Calculated properties

crystal; symmetry; system; theory; result
GaSc2N3; I4/mmm, #139; under 3 GPa pressure; PBEsol; lowest optical phonon at the zone centre (negative if imaginary) 79.64 cm⁻¹
ZrHfN; Cmmm, #65; -; PET-OMAD-S (machine-learned potential); lowest optical phonon at the zone centre (negative if imaginary) -184.8 cm⁻¹
AgNO3; R-3c; -; r2SCAN; lowest optical phonon at the zone centre (negative if imaginary) -44.07 cm⁻¹
GeSi10C; P3m1, #156; -3% biaxial strain parallel to (0001), zero out-of-plane strain; PBEsol; lowest optical phonon at the zone centre (negative if imaginary) 60.86 cm⁻¹
GeBiTe2Se; C2, #5; -; BEEF-vdW; lowest optical phonon at the zone centre (negative if imaginary) 22.25 cm⁻¹
Ru3Fe3NbTa2Ti3; Cmm2, #35; -; r2SCAN; lowest optical phonon at the zone centre (negative if imaginary) 114.3 cm⁻¹
GaHf4C2Se; P-6m2, #187; -; PBEsol; "lowest optical phonon at the zone centre (negative if imaginary) 64.47 cm⁻¹; resistivity from phonons at 300 K (in the basal plane) 14.61 μΩ cm; resistivity from phonons at 300 K (along c) 32.83 μΩ cm; electron-phonon coupling constant λ 0.194; electrons' mean free path at 300 K 15.54 nm"
WLaO4; Cmmm, #65; -; PET-OMat-S (machine-learned potential); lowest optical phonon at the zone centre (negative if imaginary) 70.47 cm⁻¹
Au6TeO6; R-3, #148; -; MACE-MPA-0 (machine-learned potential); lowest optical phonon at the zone centre (negative if imaginary) 39.17 cm⁻¹
YInSc5N7; R3m, #160; -; PET-OMat-S+D3(BJ) (machine-learned potential); "lowest optical phonon at the zone centre (negative if imaginary) 76.04 cm⁻¹; mean lattice thermal conductivity at 300 K 11.63 W/(m K); lattice thermal conductivity across the c axis at 300 K 12.96 W/(m K); lattice thermal conductivity along the c axis at 300 K 8.989 W/(m K); mean lattice thermal conductivity at 300 K with a single isotope of each element 11.64 W/(m K)"
Mg3Cd3S2Se4; P-3m1, #164; -; r2SCAN; lowest optical phonon at the zone centre (negative if imaginary) 44.13 cm⁻¹
Co9TiTa2; P-3m1, #164; under biaxial strain of -1.5% in the (0001) plane; r2SCAN; lowest optical phonon at the zone centre (negative if imaginary) 111.2 cm⁻¹
OsCsF6; R-3m, #166; shear strain of +1.2% between the [1-100] and [11-20] directions; r2SCAN; lowest optical phonon at the zone centre (negative if imaginary) -38.72 cm⁻¹
NbFeF6; Fm-3m, #225; under biaxial strain of -1% in the (001) plane; PET-OMat-S (machine-learned potential); lowest optical phonon at the zone centre (negative if imaginary) -42.50 cm⁻¹
Al4AuCaGe2; R-3m, #166; -; PBEsol; lowest optical phonon at the zone centre (negative if imaginary) 64.64 cm⁻¹
TlNa2PSe4; I-42m, #121; under 4 GPa pressure; HSE12s; lowest optical phonon at the zone centre (negative if imaginary) 15.62 cm⁻¹